Relaxed structures from a DFT study of Al substituting for Cu at the Σ5 (310)[001] symmetric tilt grain boundary in θ-CuAl2

They can include metastable forms and reference structures, such as a clean host or a free molecule. Learned potentials proposed many of the starting structures, and made any amorphous part.

A bicrystal and its third vector (Al113Cu55), relaxed in r2SCAN:
168
Lattice="9.5995 0 0.0056 -2.3999 9.4891 -0.0069 0.0156 -0.0154 26.7505" pbc="T T T"
Cu 1.182 1.061 0.002
Cu 3.587 1.06 0.001
Cu 5.981 1.062 0.002
Cu 8.387 1.06 0.002
Al -0.016 3.394 -0.004
Al 4.783 3.395 0.002
Al 2.384 5.229 0.001
Al 7.181 5.225 0.002
Al -0.018 6.387 0
Al 4.783 6.389 -0.003
Al 2.383 8.308 0
Al 7.183 8.308 0.001
Al -0.017 8.805 1.511
Al 4.783 8.806 1.516
Al 2.385 2.553 1.649
Al 7.186 2.554 1.648
Cu -1.191 4.747 1.983
Cu 1.156 4.744 1.982
Cu 3.609 4.747 1.99
Cu 5.956 4.743 1.992
Al -0.018 0.729 2.243
Al 4.782 0.73 2.247
Al 2.381 6.949 2.267
Al 7.181 6.949 2.268
Al -0.022 3.116 3.512
Al 4.779 3.116 3.521
Al -0.019 6.301 3.612
Al 4.782 6.301 3.624
Cu -1.216 8.558 3.788
Cu 1.175 8.564 3.781
Cu 3.585 8.561 3.788
Cu 5.976 8.562 3.788
Al 2.378 1.301 4.085
Al 7.18 1.302 4.081
Al 2.379 4.494 4.217
Al 7.18 4.495 4.218
Al 2.374 6.937 5.368
Al 7.173 6.934 5.379
Al -0.022 0.59 5.468
Al 4.779 0.589 5.47
Cu 1.178 2.826 5.734
Cu 3.576 2.823 5.742
Cu 5.98 2.824 5.737
Cu 8.374 2.825 5.74
Al -0.034 5.067 5.992
Al 4.778 5.069 5.998
Al -0.027 8.3 6.045
Al 4.78 8.299 6.049
Al 2.376 1.19 7.307
Al 7.188 1.19 7.305
Al 2.37 4.414 7.342
Al 7.174 4.402 7.359
Cu -1.231 6.655 7.611
Cu 1.159 6.657 7.575
Cu 3.575 6.658 7.595
Cu 5.976 6.662 7.61
Al 2.378 8.891 7.88
Al 7.181 8.896 7.888
Al -0.021 2.545 7.968
Al 4.784 2.531 7.973
Al -0.04 4.98 9.118
Al 4.796 4.987 9.08
Al 4.783 8.191 9.243
Al -0.031 8.176 9.26
Cu 1.186 0.909 9.589
Cu 3.581 0.902 9.577
Cu 6.003 0.91 9.562
Cu 8.39 0.929 9.58
Al 2.357 3.137 9.684
Al 7.182 3.192 9.75
Al 2.332 6.443 9.76
Al 7.17 6.358 9.847
Al -0.013 2.544 11.13
Al 4.821 2.451 11.082
Al 7.221 8.75 11.131
Al 2.413 8.754 11.138
Cu 1.214 4.771 11.305
Cu 5.957 4.741 11.404
Cu 8.341 4.736 11.389
Al 3.527 4.759 11.461
Al -0.001 6.951 11.706
Al 4.908 7.04 11.693
Al 2.409 0.707 11.879
Al 7.229 0.666 11.862
Al 4.838 1.147 13.42
Al 0.043 1.15 13.383
Al 7.413 3.052 13.418
Al 4.903 3.9 13.442
Al 0.063 4.456 13.355
Al 7.189 6.067 13.388
Cu -1.18 8.41 13.38
Cu 1.217 8.437 13.379
Cu 3.627 8.413 13.386
Cu 6.036 8.411 13.408
Al 2.394 6.159 13.535
Al 2.348 3.055 13.601
Al 2.417 0.616 14.947
Al 7.243 0.64 14.93
Al -0.002 6.933 15.049
Al 4.836 6.913 15.051
Cu 3.614 4.714 15.345
Cu 1.248 4.721 15.406
Cu 6.049 4.72 15.377
Cu 8.394 4.712 15.377
Al 0.016 2.514 15.637
Al 2.427 8.72 15.649
Al 4.819 2.498 15.743
Al 7.222 8.729 15.653
Al 2.43 6.338 16.915
Al 7.224 6.339 16.917
Al 2.419 3.152 17.01
Al 7.228 3.162 17.025
Cu 1.222 0.896 17.199
Cu 3.616 0.88 17.21
Cu 6.032 0.888 17.199
Cu 8.422 0.903 17.199
Al 0.021 8.149 17.486
Al 4.826 8.154 17.485
Al 0.021 4.958 17.613
Al 4.823 4.953 17.607
Al 0.022 2.525 18.781
Al 4.823 2.518 18.789
Al 2.427 8.854 18.878
Al 7.221 8.858 18.872
Cu -1.176 6.622 19.131
Cu 1.222 6.62 19.132
Cu 3.626 6.617 19.128
Cu 6.021 6.619 19.135
Al 2.418 4.375 19.398
Al 7.223 4.378 19.409
Al 2.418 1.156 19.465
Al 7.224 1.161 19.462
Al 0.023 5.041 20.743
Al 4.82 5.043 20.75
Al 0.023 8.255 20.694
Al 4.822 8.257 20.696
Cu 1.222 2.797 21.02
Cu 3.618 2.798 21.016
Cu 6.022 2.797 21.021
Cu 8.418 2.797 21.022
Al 0.019 0.559 21.278
Al 4.819 0.56 21.284
Al 2.421 6.901 21.366
Al 7.22 6.903 21.368
Al 2.42 4.468 22.535
Al 7.22 4.467 22.536
Al 2.42 1.268 22.669
Al 7.219 1.268 22.673
Cu -1.177 8.527 22.955
Cu 1.214 8.526 22.958
Cu 3.622 8.526 22.959
Cu 6.014 8.527 22.963
Al 0.017 6.267 23.126
Al 4.818 6.267 23.13
Al 0.018 3.084 23.233
Al 4.816 3.084 23.236
Al 0.016 0.696 24.5
Al 4.816 0.696 24.504
Al 2.419 6.916 24.482
Al 7.218 6.915 24.483
Cu -1.156 4.713 24.762
Cu 1.191 4.713 24.759
Cu 3.644 4.714 24.766
Cu 5.991 4.712 24.763
Al 2.417 2.522 25.105
Al 7.218 2.521 25.106
Al 0.016 8.773 25.231
Al 4.816 8.776 25.235
